Computed values

According to DFT-PBEsol, the band of the rock of CH3 bonded to In (the lower in wavenumber of 2 such; 2 modes per cell) at the reacting site after the step Hf-O-H* + InMe3 → Hf-O-InMe2* + CH4 (earlier: HfCl4 binds at O-H and loses Cl as HCl, then H2O replaces the grafted group's Cl with OH, releasing HCl (three times)) on (101)-oriented alpha-cristobalite SiO2 with 4.9 Q3 Si-OH surface sites per nm² (1.6 nm² cell) (remark: not checked against measurements; noisy force constants; the product may have lower forms; less sure, as it couples to atoms that were held) has an IR intensity per cell from the dynamic dipole normal to the surface of 7.1 km/mol.